bare (100) face of TiN, tricarbonyl(trimethylenemethane)ruthenium adsorbed on a full inhibitor layer of 1-hexyne (bound by BuCCH → C6H9* + ½ H2; 5.6 per nm²), 1.78 nm² supercell, gas pressure 10 Pa
functional: transition-state theory on rev-vdW-DF2//r²SCAN+rVV10
remark: not checked against measurements; its electronic state is in doubt; with estimated vibrations
log10 of the equilibrium fractional coverage by the intact molecule, ignoring reactions (250 °C): -11.1

a-Si3N4 with 4.3 NH2/nm² and 4.3 NH/nm², dicarbonyl(cyclopentadienyl)(ethyl)ruthenium adsorbed, 1.16 nm² supercell, gas pressure 10 Pa
functional: transition-state theory on rev-vdW-DF2//r²SCAN+rVV10
remark: not checked against measurements; one patch of a glass that a learned potential made; the slab has a lower form
log10 of the equilibrium fractional coverage by the intact molecule, ignoring reactions (250 °C): -7.8

bare Ru(0001), RuO4 adsorbed on a full inhibitor layer of ethanethiol (bound by EtSH → C2H5S* + ½ H2; 6.3 per nm²), less one molecule per cell,, 1.57 nm² cell, gas at 10 Pa
functional: transition-state theory on r²SCAN+rVV10
remark: not checked against measurements; the inhibitors move aside, over an unknown barrier; with estimated vibrations
log10 of the equilibrium fractional coverage by the intact molecule, ignoring reactions (250 °C): 0.0

SiOCH, modeled as methylated amorphous SiO2 with 2.8 Si-CH3 and 1.4 OH per nm², thiophene adsorbed, 1.45 nm² supercell, gas pressure 10 Pa
functional: transition-state theory on optB88-vdW//r²SCAN+rVV10
remark: not checked against measurements; one patch of a glass that a learned potential made; the slab may have a lower form
log10 of the equilibrium fractional coverage by the intact molecule, ignoring reactions (250 °C): -5.6

GaN(0001) slab in which three of every four top gallium atoms carry OH and the fourth carries H2O, aniline adsorbed, 1.05 nm² supercell, gas pressure 10 Pa
functional: transition-state theory on HSE06-D3(BJ)//r²SCAN+rVV10
remark: not checked against measurements; the polar slab has an unscreened field; the slab has a lower form
log10 of the equilibrium fractional coverage by the intact molecule, ignoring reactions (250 °C): -6.7

amorphous HfO2 film surface with an areal OH density of 6.7/nm², bis(ethylcyclopentadienyl)ruthenium adsorbed on a full inhibitor layer of acetylacetone (enol) (bound by Hacac + OH* → C5H7O2* + H2O; 3.3 per nm²), less one molecule per cell,, 1.19 nm² supercell, gas pressure 10 Pa
functional: transition-state theory on rev-vdW-DF2//r²SCAN+rVV10
remark: not checked against measurements; crowded by its periodic images; one patch of a glass that a learned potential made; with estimated vibrations
log10 of the equilibrium fractional coverage by the intact molecule, ignoring reactions (250 °C): -8.4

bare Mo(110), Mo(CO)6 adsorbed on a full inhibitor layer of acetylacetone (enol) (bound by Hacac → C5H7O2* + ½ H2; 3.3 per nm²), less one molecule per cell,, 1.54 nm² cell, gas at 10 Pa
functional: transition-state theory on optB88-vdW//r²SCAN+rVV10
remark: not checked against measurements; with estimated vibrations
log10 of the equilibrium fractional coverage by the intact molecule, ignoring reactions (250 °C): -7.1

hydroxylated monoclinic ZrO2(-111), with 4.5 bridging OH per nm², carrying the product of O-H* + Ru(tmm)(CO)3 → O-Ru(CO)3(tmm·H)*, H2 adsorbed, 1.33 nm² cell, gas at 10 Pa
functional: transition-state theory on optB88-vdW//r²SCAN+rVV10
remark: not checked against measurements
log10 of the equilibrium fractional coverage by the intact molecule, ignoring reactions (250 °C): -8.2

bare copper(111), HfCl4 adsorbed on a full inhibitor layer of butylamine (bound by BuNH2 → C4H10N* + ½ H2; 6.1 per nm²), 1.48 nm² supercell, gas pressure 10 Pa
functional: transition-state theory on optB88-vdW//r²SCAN+rVV10
remark: not checked against measurements; with estimated vibrations
log10 of the equilibrium fractional coverage by the intact molecule, ignoring reactions (250 °C): -9.5

amorphous TiO2 film surface with an areal OH density of 4.1/nm², acetylacetone (enol) adsorbed, 1.46 nm² supercell, gas pressure 10 Pa
functional: transition-state theory on optB88-vdW//r²SCAN+rVV10
remark: not checked against measurements; one patch of a glass that a learned potential made
log10 of the equilibrium fractional coverage by the intact molecule, ignoring reactions (250 °C): -3.5

amorphous Ta2O5 with 4.7 OH per nm², tricarbonyl(trimethylenemethane)ruthenium adsorbed on a full inhibitor layer of aniline (bound by aniline + OH* → C6H6N* + H2O; 3.9 per nm²), 1.27 nm² cell, gas at 10 Pa
functional: transition-state theory on rev-vdW-DF2//r²SCAN+rVV10
remark: not checked against measurements; one patch of a glass that a learned potential made; the slab has a lower form; with estimated vibrations
log10 of the equilibrium fractional coverage by the intact molecule, ignoring reactions (250 °C): -10.0

Si0.5Ge0.5(100)-(2×1), with one H on each dimer atom, (dimethylamino)trimethylsilane adsorbed, 1.22 nm² cell, gas at 10 Pa
functional: transition-state theory on HSE06-D3(BJ)//r²SCAN+rVV10
remark: not checked against measurements; one random arrangement of the alloy
log10 of the equilibrium fractional coverage by the intact molecule, ignoring reactions (250 °C): -7.9

bare tungsten(110), tetraisopropoxohafnium adsorbed on a full inhibitor layer of bis(dimethylamino)dimethylsilane (bound by SiMe2(NMe2)2 → SiC4H12N* + C2H6N*; 1.3 per nm²), 1.48 nm² supercell, gas pressure 10 Pa
functional: transition-state theory on r²SCAN+rVV10
remark: not checked against measurements; with estimated vibrations
log10 of the equilibrium fractional coverage by the intact molecule, ignoring reactions (250 °C): -7.5

amorphous Al2O3 film surface with an areal OH density of 7.2/nm², benzaldehyde adsorbed, 1.11 nm² supercell, gas pressure 10 Pa
functional: transition-state theory on rev-vdW-DF2//r²SCAN+rVV10
remark: not checked against measurements; one patch of a glass that a learned potential made; the slab has a lower form
log10 of the equilibrium fractional coverage by the intact molecule, ignoring reactions (250 °C): -4.3

Si(100)-(2×1), with one H on each dimer atom, Si2Cl6 adsorbed, 1.18 nm² cell, gas at 10 Pa
functional: transition-state theory on optB88-vdW//r²SCAN+rVV10
remark: not checked against measurements
log10 of the equilibrium fractional coverage by the intact molecule, ignoring reactions (250 °C): -7.9

w-CoO(0001) with a bridging OH density of 5.7 × 10¹⁴ cm⁻² (Co native oxide model), MoCl5 adsorbed on a full inhibitor layer of acetylacetone (enol) (bound by Hacac + OH* → C5H7O2* + H2O; 2.8 per nm²), less one molecule per cell,, 1.40 nm² supercell, gas pressure 10 Pa
functional: transition-state theory on HSE06-D3(BJ)//r²SCAN+rVV10
remark: not checked against measurements; a surface atom is drawn up, over an unknown barrier; its electronic state is in doubt; with estimated vibrations
log10 of the equilibrium fractional coverage by the intact molecule, ignoring reactions (400 °C): 0.0